According to DFT (r2SCAN), HfZr3O8 (I-42m) (remark: doubtful: it includes the strain energy of another functional's geometry) has an energy of mixing from ZrO2 and HfO2 in the P42/nmc structure of 0.799 meV/atom.